Calculated properties

Calculations on Sr2MgTeO6 (C2/m) with HSE06 yield an enthalpy of formation of -2.36 eV atom⁻¹. Calculations on the (010) surface of BaBe2Si2O7 (Pmn21) with r²SCAN+rVV10 (remark: about 0.6 eV less on a face of like energy) yield a depth of the conduction band minimum below the vacuum level in semilocal DFT of 0.28 eV and a semi-local DFT ionization potential (IP) of 6.93 eV. Calculations on LiGe3SbTe5 (R3m) with HSE06 yield a computed direct band gap of 1.08 eV and a computed band gap in the presence of spin-orbit coupling of 0.65 eV. With vdW-DF-cx, we obtain for FeZrP (Pnma) an enthalpy of formation of -1.16 eV atom⁻¹. Calculations on a neutral Te vacancy in Ga2SiTe (I-42d) with r²SCAN+rVV10 yield a change in net spin moment caused by a single vacancy of 0.00 Bohr magnetons. With r2SCAN, we obtain for the (100) face of TaHfN3 (Pnma) an ionization energy of 5.78 eV. Calculations on the (100) face of Ta4InBi3O16 (P2) (against: CdTe) with band alignment in G0W0 (on r²SCAN's bands) yield an E_vac − E_VBM at the G0W0 level of 6.35 eV, a G0W0 electron affinity of 1.91 eV, a ΔE_c relative to CdTe (G0W0, most stable surface) of 2.58 eV, a VBO for holes coming from CdTe (G₀W₀, most stable face) of 0.05 eV and a limiting band-offset barrier for carriers from CdTe (G₀W₀) of 0.05 eV. Calculations on titanite-type TaAlCaO5 with r2SCAN yield a net spin moment of 0.00 Bohr magnetons per atom. With r2SCAN, we obtain for InBaF5 (P2_1/c) an enthalpy of formation of -3.43 eV atom⁻¹. With r²SCAN+rVV10, we obtain for the (100) face of chalcopyrite MgGeSb2 a surface energy per unit area of 0.64 J/m². Calculations on HfCuTlSe3 (Cmcm) with r²SCANh yield a net spin moment of 0.00 Bohr magnetons per atom. Calculations on the (013) surface of PdCuZn3 (Pnma) with r2SCAN yield a surface energy per unit area of 1.28 J/m². Calculations on the (021) face of IrFe2 (Cmcm) with r2SCAN yield an electron work function of 3.96 eV. Calculations on BiLuTe3 (R3m) with HSE06 yield a computed direct band gap of 1.42 eV. Calculations on Hf3SiC2 (P6_3/mmc) with r2SCAN yield a shear modulus μ of 137 GPa and a Young's modulus of 332 GPa. Calculations on AlTeI (P21/c) with HSE06 yield a computed direct band gap of 3.52 eV, a computed band gap in the presence of spin-orbit coupling of 3.11 eV, a density of 3.89 g/cm^3 and an E_compound − E_competing phases of -19 meV/atom.